Simulation summary

With DFT (r2SCAN), we obtain for Ca2La2MgTi3O12 (space group P1) (remark: signs depend on the cell's orientation) a second-harmonic coefficient (d11) of -5.85 pm/V, a second-harmonic coefficient (d22) of -2.68 pm/V, a second-harmonic coefficient (d32) of -1.54 pm/V, a second-harmonic coefficient (d31) of 1.22 pm/V, a second-harmonic coefficient (d13) of -0.96 pm/V and a second-harmonic coefficient (d23) of -0.68 pm/V.
With DFT (r2SCAN), we obtain for Cu2InGaO4 (space group #164) (calculated at 600 K) a median speed (heat carriers along the worst direction) of 2.0 km/s and a median lifetime (heat carriers along the worst direction) of 6.4 ps.
With DFT (r2SCAN), we obtain for Sr2Zn2O2TeS (space group #156) a mean longitudinal polar phonon of 38 meV.
With DFT (r2SCAN), we obtain for Li2CdSiS4 (space group #31) (remark: without LO-TO splitting) a top optical phonon of 540 cm-1.
With r2SCAN and HSE06, we obtain for CsCrP2S7 (space group #5) a strongest infrared line of 590 cm-1, a strongest infrared line's intensity of 844 km/mol, a total infrared intensity of 3827 km/mol and a highest polar longitudinal frequency of 622 cm-1.
With r2SCAN and r2SCAN+rVV10, we obtain for Li3(TeO3)(OH) (space group P21/m) a highest polar longitudinal frequency of 3783 cm-1.
Calculations on RbEu2F8 (space group #12) with DFT (r2SCAN) yield a mean phonon frequency (Rb) of 82 cm-1, a mean phonon frequency (Eu) of 146 cm-1 and a mean phonon frequency (F) of 252 cm-1.
Calculations on InNbO4 (space group #12) with DFT (r2SCAN) yield a highest phonon frequency of 990 cm-1, a highest longitudinal phonon frequency at gamma of 990 cm-1, a mean phonon frequency of 361 cm-1, a Debye temperature of the mean phonon frequency of 692 K, a widest phonon gap of 0 cm-1 and a zero point energy of 67.1 meV/atom.
Calculations on electrons in CsCuO (space group Cmcm) with r2SCAN + spin-orbit coupling (remark: The undoped crystal's own electrons and holes change the coefficient by 10 μV/K or more up to 10¹⁸ per cm³ at 900 K, and the second set's often at heavier doping and lower temperature too. Those values hang on the gap, and on giving electrons and holes the same relaxation time. r2SCAN usually makes a gap too narrow. HSE06 gives these bands a gap of 2.20 eV) yield a Seebeck coefficient at 300 K (doping 1e+18 per cm³) of -537 μV/K, a Seebeck coefficient at 300 K (doping 1e+19 per cm³) of -341 μV/K, a Seebeck coefficient at 300 K (doping 1e+20 per cm³) of -162 μV/K and a Seebeck coefficient at 300 K (doping 1e+21 per cm³) of -44 μV/K.
With DFT (r2SCAN), we obtain for CaBe2P2 (space group #164) a highest phonon frequency of 569 cm-1, a highest longitudinal phonon frequency at gamma of 569 cm-1, a mean phonon frequency of 321 cm-1, a Debye temperature of the mean phonon frequency of 616 K, a widest phonon gap of 34 cm-1 and a zero point energy of 59.7 meV/atom.
Calculations on Ca3Ga2N4 (space group #15) with DFT (r2SCAN) yield a highest phonon frequency of 707 cm-1, a highest longitudinal phonon frequency at gamma of 707 cm-1, a mean phonon frequency of 323 cm-1, a Debye temperature of the mean phonon frequency of 620 K, a widest phonon gap of 0 cm-1 and a zero point energy of 60.1 meV/atom.
Calculations on beta-Al2Te3 with hybrid DFT (HSE06) yield an electronic permittivity of 6.19, a refractive index of 2.49, a birefringence of 0.267, a reflectance below the gap of 0.182 and an electronic polarisability of 25.2 Å³ per formula unit.